DFT results

Task: estimate the PBEsol result for anosovite-type tritantalum pentanitride.
Answer: mean electron effective mass 0.39 m_e

Q: What does PBEsol give for La2Y3ScSe9 (space group P3m1)?
A: The mean electron effective mass is 0.66 m_e.

Q: What does rev-vdW-DF2 give for orthoenstatite-type magnesium metagermanate (-2.25% equibiaxial strain in (001))?
A: The mean electron effective mass is 0.38 m_e.

Q: What does PBEsol give for Pb2Cd2S3Te (space group R3m)?
A: The mean electron effective mass is 0.66 m_e.

Q: What does r2SCAN give for orthorhombic InAl2P2As (space group Imm2)?
A: The mean electron effective mass is 0.34 m_e.

Q: What does PBEsol give for monoclinic ordered Si2.5Ge0.5P4 (space group Cc)?
A: The mean electron effective mass is 0.41 m_e.

Task: estimate the r2SCAN result for trigonal MgZn5Se2Te4 (space group P3m1) (+1.2% equibiaxial strain in (0001)).
Answer: mean electron effective mass 0.15 m_e

Q: What does rVV10 give for triclinic C6H14F2N2O10Sn2 (space group P-1) (pressurized to 3 GPa)?
A: The mean electron effective mass is 2.01 m_e.

Q: What does PBEsol give for monoclinic ScYSe3 (space group P21/m)?
A: The mean electron effective mass is 0.83 m_e.

Q: What does HSE06 give for orthorhombic Sr2ZrSnO6 (space group Pmm2)?
A: The mean electron effective mass is 0.36 m_e.

Q: What does r2SCAN give for Zn4S2SeTe (space group P3m1) (+1% uniaxial strain along [0001])?
A: The mean electron effective mass is 0.16 m_e.

Q: What does r2SCAN give for tetragonal ordered Cd0.4Zn0.6Te (space group I-4m2)?
A: The mean electron effective mass is 0.10 m_e.

Q: What does GLLB-SC give for orthorhombic Zn2PN3 (space group Cmc21) (uniaxial strain ε = -2.4% along [100])?
A: The mean electron effective mass is 0.34 m_e.

Task: estimate the r2SCAN result for C14H14NiO16 (space group P-1).
Answer: mean electron effective mass 2.46 m_e

Q: What does r2SCAN give for orthorhombic Nb2SbO7F (space group Cmmm) (+3% equibiaxial strain in (001))?
A: The mean electron effective mass is 0.31 m_e.

Q: What does r²SCAN+D4+SOC give for cubic Cs2NaNF6 (space group Fm-3m) (pressurized to 3 GPa)?
A: The mean electron effective mass is 1.60 m_e.